First-principles data

At the DFT (r2SCAN) level, the Ta-Zn-Al compound Ta₂ZnAl (space group I4/mmm, #139) shows a c-axis resistivity–mean free path product of 13.39 10⁻¹⁶ Ω m². At the DFT (r2SCAN) level, tantalum antimonide (TaSb₂) (space group P4/nmm, #129) shows a c-axis resistivity–mean free path product of 30.17 10⁻¹⁶ Ω m². At the DFT-PBEsol level, the Zn-Au compound ZnAu (space group P3̄m1, #164) (superlattice period 3 + 3) shows a c-axis resistivity–mean free path product of 14.02 10⁻¹⁶ Ω m². At the DFT (r2SCAN) level, CaNiSiGe2 (space group I4mm) shows a c-axis resistivity–mean free path product of 17.58 10⁻¹⁶ Ω m².